Calculated properties

HfZrSi2O8 (I-4m2) by PBEsol → formation energy -3.3 eV atom⁻¹
CuSeS (No. 31) by PET-OMAD-S (machine-learned potential) → isotropic shear modulus μ (Hill approximation) 26.96 GPa, Hill Young's modulus E<sub>H</sub> 73.04 GPa, maximum zone-centre phonon frequency ω<sub>max</sub> of the modelled cell 371.3 cm⁻¹, CuS<sub>2</sub>–CuSe<sub>2</sub> mixing energy (Pnnm endmembers as reference) 17.00 meV per atom
molybdenum monoarsenide (No. 194) by PBEsol → V/N 16 Å³/atom
Ba<sub>2</sub>SnTiO<sub>6</sub> (No. 38) by PBE → lattice parameter a 8.116 Å, b 5.864 Å, c-axis lattice parameter 5.902 Å
3R-molybdenum disulfide, two-dimensional crystal, 4-layer slab by HSE06@PBE → calculated band gap 1.4 eV
HfTiS4 (Pc), (010) surface, 6.0 Å film by PBEsol → calculated band gap 0.0 eV
ZrRuNiSi<sub>2</sub> (No. 119), (100) surface plane, 5.8 Å thick film by r2SCAN+rVV10 → work function 4.6 eV
TaMoS<sub>3</sub>Se (No. 156) by PBE+D3(BJ) → density of states within about 0.4 eV of the Fermi energy 0.351 states/eV per atom
BaSrBi (No. 44) by PBEsol (remark: doubtful: it includes the strain energy of another functional's geometry) → formation energy -0.8 eV atom⁻¹
InGa<sub>3</sub>Al<sub>2</sub>P<sub>2</sub>As<sub>4</sub> (No. 6) by PET-MAD-S 1.6 (machine-learned potential) → V/N 23 Å³/atom
CoCu3Al2 (R-3m) by PET-OMat-S (machine-learned potential) (remark: without LO-TO splitting) → highest Γ-point phonon frequency 324 cm⁻¹
Nb<sub>2</sub>W<sub>3</sub>Mo<sub>2</sub> (No. 12), (100) surface plane, 4.9 Å thick film by PBE (remark: doubtful: it includes the strain energy of another functional's geometry) → specific surface energy 3.2 J/m^2
MgYRu (Cmcm), (010) surface, 9.1 Å film by PBEsol → mean distance to the closest neighbouring atom 2.749 Å, slab thickness d between the centres of the outermost atoms 7.780 Å, shortest interatomic distance d<sub>min</sub> 2.517 Å
hafnium titanate (No. 113), (100) surface plane, 9.5 Å thick film by PBE → ionization potential (IP) 7.6 eV
Sr-122 (No. 139), (101) surface plane, 11.1 Å thick film by PBEsol (remark: doubtful) → specific surface energy 1.5 J/m^2
Ag, (111) film, about 10 Å thick, with Al for the outermost Ag by PBE → mean distance to the closest neighbouring atom 2.848 Å, height difference Δz between the highest and lowest atoms 7.043 Å, substituent–host NN distance in the slab 2.848 Å
HgZnSSe (No. 156), neutral S vacancy (VS) (site 2 of 4), 48 atoms per supercell, pure elements as reference by MACE-MPA-0 (machine-learned potential) → ΔE<sub>f</sub> 1.2 eV
Ga<sub>3</sub>AlAs<sub>4</sub> (No. 38), Si-for-Al substitution (SiAl), 1 out of 4 by PBE (remark: doubtful) → lattice parameter a 4.082 Å, b 8.133 Å, c-axis lattice parameter 11.49 Å
Sn<sub>3</sub>SeTe<sub>2</sub> (No. 164), (10-10) surface plane, 15.1 Å thick film by HSE06 → ionization potential (IP) 4.4 eV
theta-alumina, (001) surface plane, 5.5 Å thick film by PBEsol → electron affinity 3.6 eV; vs experiment: Al2O3 (phase not stated): electron affinity = 1.92 eV
D019 Ti3Ga (P63/mmc), In substituting for Ga, 1 in 6 by PET-MAD-S 1.6 (machine-learned potential) → substitution energy E<sub>sub</sub> 0.8 eV
NbW<sub>3</sub> (No. 65), (010) surface plane, 4.5 Å thick film by PBEsol → mean distance to the closest neighbouring atom 2.593 Å, slab thickness d between the centres of the outermost atoms 2.370 Å, shortest interatomic distance d<sub>min</sub> 2.532 Å
In<sub>3</sub>Ga<sub>2</sub>P<sub>3</sub>As<sub>2</sub> (No. 44) by LDA → lowest q = 0 optical phonon frequency ν<sub>opt</sub> (minus sign if imaginary) 49.53 cm⁻¹
MgAl2 (P-3m1), (10-11) surface, 7.6 Å film by BLYP → work function 3.0 eV